r²SCAN+D3(BJ) predicts that tetragonal SnGa6Ag (P4/mmm) has a density of states within about 0.2 eV of the Fermi energy of 0.372 states/eV per atom.